Calculated properties

With r²SCAN+rVV10, we obtain for monolayer SnSe in the SnS structure (relaxed from an initially polar configuration at a biaxial strain of +4%) (remark: not checked against measurements) a shortest Sn-Se bond distance (Sn coordination number 5) of 2.69 Å and a longest Sn–Se bond length (5-fold coordinated Sn) of 3.58 Å.
Calculations on the vapor-phase conversion of Ni(PF$_3$)$_3$ into NiHCl(PF$_3$)$_3$ via HCl oxidative addition with ωB97M-V//ωB97X-D3(BJ) yield an Eckart transmission coefficient for the highest-energy transition state at 100 °C of 1.3, an Eckart transmission coefficient for the highest-energy transition state at 200 °C of 1.2, an Eckart transmission coefficient for the highest-energy transition state at 300 °C of 1.1 and an Eckart transmission coefficient for the highest-energy transition state at 400 °C of 1.1.
Calculations on an O atom (bonded to 3 In; 2.42 Å from the defect) at interstitial H (charge -1; as H on metal; nearest metals In at 1.9 Å, In at 1.9 Å, In at 2.6 Å, In at 2.6 Å and In at 3.8 Å) in In$_2$O$_3$ in the amorphous state with HSE06 on r²SCAN geometries (remark: such values missed their lab check; a learned potential made the glass; usually not the lowest form at this charge) yield a ¹⁷O C_Q of 4.65 MHz.
Calculations on the reaction Zn* + 2 F* + 2 CH3CN(g) → Zn vacancy + ZnF2(CH3CN)2(g) at a top Zn atom (originally bonded to 4 F and 1 O) on fluorinated wurtzite ZnO(10-10) with 11.9 F/nm² (lateral cell area of 1.34 nm²) with RPBE//r²SCAN+rVV10 (remark: not checked against measurements; the surface is metastable, as it has a lower form) yield an overall reaction energy, normalised to the number of atoms removed of 0.91 eV.
With LAK on r²SCAN geometries, we obtain for an O atom (neighbours Zn at 1.94 Å (which has 4 O), In at 2.09 Å (5 O), Zn at 2.10 Å (4 O), In at 2.23 Å (5 O); 2.66 Å from the defect) at interstitial H (charge 0; as H on metal; nearest metals Zn at 1.8 Å, Ga at 3.1 Å, Zn at 3.2 Å, In at 3.2 Å and In at 3.3 Å) in amorphous InGaZnO$_4$ with a low mass density of 5.24 g cm⁻³ (remark: a learned potential made the glass; this form is never the stable one in HSE06) an oxygen-17 isotropic hyperfine coupling (HFC) of -19.9 MHz, a smallest-magnitude ¹⁷O A-tensor principal component of -11.0 MHz, an oxygen-17 principal hyperfine parameter A of intermediate magnitude of -11.2 MHz and a ¹⁷O HFC tensor principal value of greatest magnitude of -37.5 MHz.
Calculations on the ligand transfer F* + TiCl4 → Cl* + TiFCl3, which hands Cl to a top Ga atom (originally bonded to 3 F and 2 O) on (010) surface of fluorinated β-Ga$_2$O$_3$, 11.6 F atoms/nm² (lateral cell area of 1.37 nm²) with transition-state theory on ωB97M-V//r²SCAN+rVV10 (remark: r2SCAN+rVV10 missed its lab check on barriers; a higher saddle may lie on the way; a lower path may exist; the products lie above the transition state; the saddle may be that of another motion; the surface is metastable, as it has a lower form) yield a lg(k/s⁻¹) at 150 °C, reactant already adsorbed of 6.1, a lg(k/s⁻¹) at 250 °C, reactant already adsorbed of 7.4 and a lg(k/s⁻¹) at 350 °C, reactant already adsorbed of 8.2.
Calculations on an N atom (bonded to 4 Ga at 1.94 to 1.97 Å; 5.9 Å into the GaN from the interface at the N face (000-1) of GaN) in a stack of Si$_3$N$_4$/GaN structure with polar interfaces with r²SCAN ΔSCF on HSE06 geometries (remark: atoms' shifts narrowly missed their lab check; one small model of the interface) yield a nitrogen 1s binding energy minus its average over the interior of the GaN of 0.01 eV.
Calculations on bis(tert-butylimido)bis(dimethylamido)molybdenum adsorbed on a full inhibitor layer of ethanol (bound by EtOH + OH* → C2H5O* + H2O; 5.4 per nm²), less one molecule per cell, on amorphous Al2O3 with 7.2 OH per nm² (1.11 nm² cell) with transition-state theory on rev-vdW-DF2//r²SCAN+rVV10 (remark: not checked against measurements; crowded by its periodic images; one patch of a glass that a learned potential made; the slab has a lower form; with estimated vibrations) yield an activation energy for molecular desorption from the Arrhenius equation at 250 °C of 0.78 eV, a log10 of the molecular desorption rate constant in s⁻¹ at 150 °C of 10.4 and a log10 of the molecular desorption rate constant in s⁻¹ at 250 °C of 12.2.
Calculations on Cr replacing Si in β-Si$_3$N$_4$ (global-minimum configuration found for each charge state) with DD-r²SCAN (remark: the supercell may bias an open shell's anisotropy; not checked against measurements) yield a P$_{min}$ (q = 0), lowest principal value of the elastic dipole tensor P$_{ij}$ (P > 0 for expansion) of 5.0 eV, a median of the three elastic dipole tensor eigenvalues for the defect with charge 0 (positive when the crystal tends to expand) of 8.4 eV and a largest principal value of the elastic dipole tensor in charge state 0 (positive for lattice expansion) of 9.9 eV.
Calculations on N at an interstitial site in cubic GaAs (q = -1) with PBEsol (partly with r²SCAN force constants) + T-matrix (remark: not checked against measurements; the defect's scattering is probably a little low; a weak resonance can come from the cell's size; from a small supercell, whose images affect the defect strongly; rough, as it relaxed to another structure than r2SCAN's; that move may be an artifact of one k-point; rough, as its distortion may be an artifact of one k-point) yield a resonance frequency for phonon scattering of 1.4 THz.
Calculations on the aqueous equilibrium HNO2 ⇌ NO2⁻ + H⁺ (ligand, in any protonation state: nitrite) with ωB97M-V/SMD//B3LYP-D4 with 12 explicit outer waters (remark: the method's mean absolute error on like measurements is 1.1 log units) yield a pKa value at 25 °C of 1.8 and a standard reaction Gibbs energy at 25 °C of 10.3 kJ/mol.
With r²SCAN, we obtain for a Ga atom (with a share of the trapped electrons; neighbours O at 1.84, 1.90 and 1.94 Å; nearest metal Ga at 2.55 Å; 4.61 Å from the defect) at an O vacancy holding one H (charge -1; as H on metal; the missing O was bonded to 3 Ga; nearest metals Ga at 2.1 Å, Ga at 2.2 Å, Ga at 2.3 Å, Ga at 3.1 Å and Ga at 3.7 Å) in amorphous In-Ga oxide (In:Ga = 1:5) (remark: such values missed their lab check; a learned potential made the glass; metals trap two of the electrons, and in HSE06 such forms are almost never as stable as charge +1; includes a lasting rearrangement of the glass; the sign means little, as η is near 1) a ⁷¹Ga quadrupolar coupling constant C_Q of -17.0 MHz and an EFG tensor asymmetry of 0.99.
With optB88-vdW//rev-vdW-DF2, we obtain for the reaction Mo(Cp)* → Mo* + (Cp)* on Si-terminated hexagonal MoSi2(10-11) (remark: the same calculation in rev-vdW-DF2 missed its lab check; only an estimate, as no saddle converged) a reaction barrier measured from the adsorbed reactant of 2.50 eV.
With HSE06, we obtain for oxygen vacancy with incorporated nitrogen near the interface between amorphous Al$_2$O$_3$ and the amorphous InGaZn$_4$O$_7$ beneath it (1.9 Å deep in a-Al$_2$O$_3$, measured from interface 1) (remark: one site in one model; a lower structure may be missing; includes a wider rearrangement of the stack; its depth differs with its charge; not checked against measurements) a binding energy of N relative to a free N atom (positive if bound), charge state +2 before and after binding of 0.72 eV.
With BEEF-vdW on rescaled rev-vdW-DF2 geometries, we obtain for Sb in place of one Al atom 2.1 Å below the Al/Co-terminated CoAl(110) surface (remark: the same calculation in rev-vdW-DF2 missed its lab check on pure metals) a reaction energy of Sb-for-Al substitution by SbH$_3$ gas, with 3/2 H$_2$(g) and solid Al as by-products of 0.43 eV and an impurity segregation energy, E(this site) − E(same site type 4.1 Å deep) of -0.39 eV.
Calculations on splitting of chemisorbed SiBrCl$_3$ into adsorbed SiBrCl$_2$ and a chlorine adatom on Si-terminated TaSi$_2$(10-12) with RPBE//rev-vdW-DF2 (remark: the reactant is unbound in this method, so this means little) yield a reaction barrier measured from the adsorbed reactant of 0.75 eV.